Task: estimate the HSE06 hybrid DFT result for H_i-H_i in cubic O3Y2 (charge -1, spin 1/2, about C3 symmetry, nucleus: Y with 6 O at 2.27 to 2.31 Å, 4.36 Å from the atom with the most spin, mean of 3 alike) (remark: this charge is never the stable one).
Answer: Voronoi atomic spin population ρ 0.002 electrons, integrated p spin density inside the atomic PAW sphere 0.002 electrons, integrated d spin density inside the atomic PAW sphere 0.001 electrons and atomic f spin population ρ_f (PAW sphere) 0.001 electrons

Q: What does HSE06 hybrid DFT give for Cu_i-Sn_Hf in monoclinic HfO2 (P21/c, no. 14) (charge 0, spin 1/2, about C1 symmetry, nucleus: Hf with 7 O at 2.02 to 2.26 Å, 3.91 Å from the atom with the most spin) (remark: this charge is never the stable one)?
A: The Voronoi atomic spin population ρ is 0.011 electrons and the integrated d spin density inside the atomic PAW sphere is 0.012 electrons.

Q: What does HSE06 hybrid DFT give for Ti_i in c-Si (charge 0, spin 1, about C3v symmetry, nucleus: Ti with 10 Si at 2.43 to 2.78 Å, part of the defect and with the most spin) (remark: the ground state is unsure)?
A: The Voronoi atomic spin population ρ is 1.290 electrons, the atomic s spin population ρ_s (PAW sphere) is 0.011 electrons, the integrated p spin density inside the atomic PAW sphere is 0.014 electrons and the integrated d spin density inside the atomic PAW sphere is 1.093 electrons.

Task: estimate the DD-PBE0 on HSE06 geometries result for Sr on La's site next to Y on La's site in hexagonal La2O3 (P-3m1) (charge 0, spin 1/2, about C1 symmetry, nucleus: La with 7 O at 2.37 to 2.76 Å, 4.42 Å from the atom with the most spin) (remark: a lower, rearranged state exists).
Answer: Voronoi atomic spin population ρ 0.001 electrons

Task: estimate the PBEsol on HSE06 geometries result for S_C-B_C in 4H-CSi (P63mc, no. 186) (4H polytype, charge 0, spin 1/2, on the hexagonal site of C and the quasi-cubic site of C, about C1 symmetry, nucleus: Si with 4 C at 1.88 to 1.89 Å, 2.72 Å from the atom with the most spin) (remark: probably depends on the cell's size).
Answer: Voronoi atomic spin population ρ 0.047 electrons

Q: What does DD-PBE0 on HSE06 geometries give for Si_P in zinc-blende GaP (charge 0, spin 1/2, about Cs symmetry, nucleus: Ga with 3 P at 2.34 to 2.36 Å and 1 Si at 2.45 Å, 2.45 Å from the atom with the most spin) (remark: probably depends on the cell's size; sensitive to the k-mesh)?
A: The Voronoi atomic spin population ρ is 0.080 electrons.

Q: What does HSE06 hybrid DFT give for Pt_Al in w-AlN (charge 0, spin 3/2, about C3v symmetry, nucleus: Pt with 4 N at 2.09 to 2.10 Å, part of the defect and with the most spin)?
A: The Voronoi atomic spin population ρ is 1.521 electrons, the atomic s spin population ρ_s (PAW sphere) is -0.004 electrons, the integrated p spin density inside the atomic PAW sphere is 0.053 electrons and the integrated d spin density inside the atomic PAW sphere is 1.248 electrons.

Q: What does DD-PBE0 on HSE06 geometries give for Sn_Ga-Fe_Ga in hexagonal GaN (charge 0, spin 2, about Cs symmetry, nucleus: Fe with 4 N at 2.00 to 2.10 Å, part of the defect and with the most spin)?
A: The Voronoi atomic spin population ρ is 3.596 electrons.

Q: What does r2SCAN on HSE06 geometries give for Au_Ge in diamond-cubic Ge (at the measured lattice, charge -2, spin 1/2, about Cs symmetry, nucleus: Ge with 3 Ge at 2.43 to 2.46 Å and 1 Au at 2.45 Å, with the most spin) (remark: sensitive to the k-mesh)?
A: The Voronoi atomic spin population ρ is 0.184 electrons.

Task: estimate the r2SCAN on HSE06 geometries result for Ag_Si in β-N4Si3 (P63/m, no. 176) (charge -2, spin 1/2, about Cs symmetry, nucleus: Si with 4 N at 1.67 to 1.74 Å, 3.06 Å from the atom with the most spin).
Answer: Voronoi atomic spin population ρ 0.009 electrons

Q: What does DD-PBE0 on HSE06 geometries give for Y_Hf in ordered Hf0.5Zr0.5O2 (Pc, no. 7) (polar orthorhombic phase, Hf and Zr in alternate (001) planes, charge +1, spin 1, about C1 symmetry, nucleus: Y with 7 O at 2.15 to 2.40 Å, part of the defect, 4.63 Å from the atom with the most spin) (remark: a lower, rearranged state exists; the defect's images may have set the spin's place)?
A: The Voronoi atomic spin population ρ is 0.003 electrons.

Q: What does r2SCAN on HSE06 geometries give for Ir_C in C (Fd-3m, no. 227) (charge 0, spin 1/2, about C3v symmetry, nucleus: C with 4 C at 1.51 to 1.55 Å, 3.83 Å from the atom with the most spin, mean of 3 alike)?
A: The Voronoi atomic spin population ρ is 0.026 electrons.

Task: estimate the DD-PBE0 on HSE06 geometries result for Na on Ga's site in zinc-blende GaAs (F-43m) (charge -1, spin 1/2, about C3v symmetry, nucleus: Ga with 4 As at 2.45 to 2.46 Å, 4.2 Å from the atom with the most spin, mean of 3 alike).
Answer: Voronoi atomic spin population ρ -0.001 electrons

Task: estimate the DD-PBE0 on HSE06 geometries result for O_i-F_i in zinc-blende Si0.5Ge0.5 (F-43m, no. 216) (an ordered alloy, charge 0, spin 1/2, about Cs symmetry, nucleus: Ge with 3 Si at 2.38 to 2.40 Å and 1 O at 2.61 Å, with the most spin) (remark: this charge is never the stable one; sensitive to the k-mesh).
Answer: Voronoi atomic spin population ρ 0.300 electrons

Q: What does r2SCAN on HSE06 geometries give for Ir_Zr in monoclinic O2Zr (P21/c, no. 14) (charge 0, spin 1/2, about C1 symmetry, nucleus: Ir with 6 O at 1.94 to 2.12 Å, part of the defect and with the most spin)?
A: The Voronoi atomic spin population ρ is 0.711 electrons.

Q: What does HSE06 hybrid DFT give for Nb_Sn-In_Sn in tetragonal rutile O2Sn (charge +1, spin 1/2, about Cs symmetry, nucleus: Sn with 6 O at 2.06 to 2.08 Å, 3.7 Å from the atom with the most spin)?
A: The Voronoi atomic spin population ρ is 0.000 electrons.

Task: estimate the HSE06 hybrid DFT result for Sn_Si-Ga_Si in alpha-quartz O2Si (P3221, no. 154) (charge 0, spin 1/2, about C1 symmetry, nucleus: Sn with 4 O at 1.89 to 2.00 Å, part of the defect, 2.0 Å from the atom with the most spin).
Answer: Voronoi atomic spin population ρ -0.007 electrons, atomic s spin population ρ_s (PAW sphere) -0.008 electrons, integrated p spin density inside the atomic PAW sphere -0.013 electrons, integrated d spin density inside the atomic PAW sphere 0.007 electrons and atomic f spin population ρ_f (PAW sphere) 0.004 electrons

Q: What does PBEsol on HSE06 geometries give for Y_Ge-Si_Ge in alpha-quartz GeO2 (P3121, no. 152) (charge 0, spin 1/2, about C1 symmetry, nucleus: Y with 6 O at 2.04 to 3.06 Å, part of the defect, 2.48 Å from the atom with the most spin) (remark: a lower, rearranged state exists)?
A: The Voronoi atomic spin population ρ is -0.008 electrons.

Q: What does HSE06 hybrid DFT give for Ge_Al-Cl_O in alpha-Al2O3 (charge -1, spin 1/2, about C1 symmetry, nucleus: Cl with 3 Al at 2.12 to 2.22 Å and 1 Ge at 2.65 Å, part of the defect, 2.65 Å from the atom with the most spin)?
A: The Voronoi atomic spin population ρ is 0.060 electrons, the atomic s spin population ρ_s (PAW sphere) is 0.004 electrons, the integrated p spin density inside the atomic PAW sphere is 0.014 electrons and the integrated d spin density inside the atomic PAW sphere is 0.016 electrons.

Q: What does r2SCAN on HSE06 geometries give for O_i-Zr_In in bixbyite In2O3 (charge 0, spin 1/2, on the In site with 6 O at a mean 2.19 Å, about C1 symmetry, nucleus: O with 3 In at 2.11 to 2.23 Å and 1 Zr at 2.18 Å, 2.49 Å from the atom with the most spin) (remark: this charge is never the stable one)?
A: The Voronoi atomic spin population ρ is 0.027 electrons.

Task: estimate the DD-PBE0 on HSE06 geometries result for Mn_Hf in zircon-type HfO4Si (charge +2, spin 5/2, about Cs symmetry, nucleus: Hf with 8 O at 2.07 to 2.34 Å, 3.37 Å from the atom with the most spin).
Answer: Voronoi atomic spin population ρ 0.001 electrons

Task: estimate the HSE06 hybrid DFT result for Si_P in zinc-blende InP (charge 0, spin 1/2, about Cs symmetry, nucleus: P with 4 In at 2.56 to 2.59 Å, 4.14 Å from the atom with the most spin, mean of 2 alike) (remark: sensitive to the k-mesh).
Answer: Voronoi atomic spin population ρ 0.058 electrons, atomic s spin population ρ_s (PAW sphere) 0.002 electrons and integrated p spin density inside the atomic PAW sphere 0.034 electrons

Q: What does r2SCAN on HSE06 geometries give for C_N-Be_B in BN (F-43m, no. 216) (charge -1, spin 1/2, about C3v symmetry, nucleus: C with 3 B at 1.55 Å and 1 Be at 1.82 Å, part of the defect and with the most spin)?
A: The Voronoi atomic spin population ρ is 0.557 electrons.